DFT results

crystal, space group, system, theory, remark, result
RhPt5, P2/m, -, DFT (r2SCAN), -, computed band gap E_g 0.00 eV
Mo2IrNi, Pmmm, -, TM, -, ΔH_f -0.13 eV per atom
Pt2CuAl, I4/mmm, -, DFT-PBEsol, -, DOS within ~0.2 eV of E_F 0.245 states/eV per atom; mean Fermi velocity ⟨v_F⟩ 9.490 10⁵ m/s; shear modulus (VRH average) 82.23 GPa; Young's modulus (Voigt–Reuss–Hill average) 219.6 GPa; energy relative to the P4/mmm phase -3.86 meV per atom; ν_H 0.335
CaPdAs, P-6m2, -, MS2, -, computed band gap E_g 0.00 eV
HfNbCN, P4/mmm, -, hybrid DFT (HSE06), -, computed band gap E_g 0.00 eV
RuNi2Cu, P-6m2, -0.5% biaxial strain in the (11-20) plane, DFT (r2SCAN), -, perpendicular strain ε_⊥ along the (11-20) normal 0.434 %
Be3Hg5S6Se2, P3m1, -, r2SCAN+rVV10, doubtful: it includes the strain energy of another functional's geometry, ΔH_f -0.45 eV per atom
Zn2HfO4, C2/m, -, DFT-PBEsol, -, average volume per atom 12.7 Å³ per atom
Ta5Fe, P4/mmm, (100) plane strained biaxially by +2.4%, r2SCAN+rVV10, -, computed band gap E_g 0.00 eV
Cs2Ag2SeTe, P-6m2, keeping the Rb2Ag2SeTe lattice, DFT (r2SCAN), -, lowest ω_opt(Γ) (< 0 if imaginary) 48.47 1/cm
Al3Ni2, Immm, (100) plane strained biaxially by -1%, DFT (r2SCAN), -, DOS within ~0.2 eV of E_F 0.410 states/eV per atom; strain energy per atom 2.059 meV per atom; ⟨σ_∥⟩ (tension positive) -2.682 GPa
GaAsO4, I-4, keeping the AlAsO4 lattice, DFT-PBEsol, -, computed band gap E_g 3.51 eV